Simulation summary

According to DFT (PBE), baria (BaO) (Fm-3m) (keeping the SrO lattice) has a birefringence (extraordinary less ordinary index) of 0.000.

According to DFT-LDA, ordered ZnTe0.25Se0.75 (P-43m) (under 8 GPa pressure) has a birefringence (extraordinary less ordinary index) of 0.000.

According to DFT (PBE), diamond (carbon) (-1.5% biaxial strain parallel to (001), zero out-of-plane strain) (remark: doubtful) has a birefringence (extraordinary less ordinary index) of 0.035. When unstrained C (graphite, P63/mmc) is measured, the size of the birefringence is 0.5 (single crystal).

At the DFT (PBEsol) level, BeZnS2 (R3m) (remark: doubtful) shows a birefringence (extraordinary less ordinary index) of 0.035.

At the PBE+D3(BJ) level, CdI2-type magnesium dibromide (-0.5% isotropic strain within the (0001) plane) (remark: doubtful) shows a birefringence (extraordinary less ordinary index) of -0.092.

At the DFT (PBEsol) level, MgBe2As2 (P-3m1) (remark: doubtful: two programs disagree under PBEsol) shows a birefringence (extraordinary less ordinary index) of 0.041.

According to DFT-LDA, vacancy-ordered double perovskite rubidium hexachloropalladate(IV) has a birefringence (extraordinary less ordinary index) of 0.000.

At the PBE+D3 level, zinc-blende cadmium(II) sulfide (F-43m) shows a birefringence (extraordinary less ordinary index) of 0.000. Measurements on CdS (P63mc) find a size of the birefringence of 0.023 (cadmium yellow pigment).

According to DFT (PBEsol), MgO (F-43m) (on the lattice of ZnO) has a birefringence (extraordinary less ordinary index) of 0.000.

At the DFT (PBEsol) level, PbSb2O6 (P-31m) (remark: doubtful) shows a birefringence (extraordinary less ordinary index) of -0.043.

At the DFT (PBEsol) level, C3Si (P3m1) (remark: doubtful) shows a birefringence (extraordinary less ordinary index) of 0.044.

At the DFT (PBEsol) level, tetragonal barium titanium oxide (remark: doubtful) shows a birefringence (extraordinary less ordinary index) of -0.161. In the lab, BaTiO3 (P4mm) shows a size of the birefringence of 0.064 (single crystal, at 600 nm).